DFT results

compound	case	functional	remark	quadrupole coupling C_Q of ¹⁷O [MHz]
InGaZnO₄ (amorphous, low density, 5.53 g/cm³)	O atom (bonded to 2 Ga and 1 Zn at 1.83 to 1.94 Å), defect-free, quenched sample 1	r2SCAN with semicore states	such values missed their lab check; a learned potential made the glass	5.01